compound, symmetry, case, method, remark, ΔE_sub [eV]
SnSi₂CGe₂, "P3m1, #156", "Ga-on-Sn substitution (Ga_Sn), 1 in every 4 substituted", PBE, doubtful: it includes the strain energy of another functional's geometry, -0.28
stannite copper cadmium tin sulfide, -, "N-on-S substitution (N_S), 1 in every 16 substituted", PBE, -, 2.49
cobalt triphosphide skutterudite, -, "Cu-on-Co substitution (Cu_Co), 1 in every 8 substituted", PBEsol, -, 2.92
Ti₂AlN MAX phase, -, "Sn-on-Ti substitution (Sn_Ti), 1 in every 16 substituted", PBE, doubtful: it includes the strain energy of another functional's geometry, 4.32
vanadium aluminum carbide MAX phase, -, "B-on-C substitution (B_C), 1 in every 8 substituted", r²SCAN, -, 0.82
RuNiSi₄, "P4/mmm, #123", "Au-on-Ru substitution (Au_Ru), 1 in every 4 substituted", revTPSS, doubtful: it includes the strain energy of another functional's geometry, 1.38
LaAu, "Cmcm, #63", "Zr-on-La substitution (Zr_La), 1 in every 12 substituted", PET-OMat-S (machine-learned potential), -, 1.19
Cs2PdBr4, P4/mmm, "Se substituting for Br, 1 in 16", PBEsol, -, 2.06